First-principles data

We ran r2SCAN on Mg3La in Fm-3m and found that its bulk modulus K is 39 GPa. When tetragonal lanthanum palladium zinc silicide LaPdZnSi2 in I-4m2, #119 is calculated with PET-OMAD-S (machine-learned potential), the bulk modulus K is 107 GPa. We ran PBEsol on tetragonal Mg5PdSn intermetallic in P4/mmm, #123 and found that its bulk modulus K is 54 GPa. When monoclinic cobalt platinum germanide CoPt7Ge2 in Cm, #8 is calculated with PBEsol, the bulk modulus K is 208 GPa. When tetragonal indium gallium phosphide In4GaP5 in I-4, #82 is calculated with PBEsol, the bulk modulus K is 70 GPa. When monoclinic niobium hydride Nb2H in C2/m, #12 is calculated with PET-OMAD-S (machine-learned potential), the bulk modulus K is 167 GPa. When Al3Zn5P4 in Cm is calculated with PBEsol, the bulk modulus K is 80 GPa. We ran PET-OMAD-S (machine-learned potential) on tetragonal BeCu2GeTe4 in I-42m, #121 and found that its bulk modulus K is 56 GPa.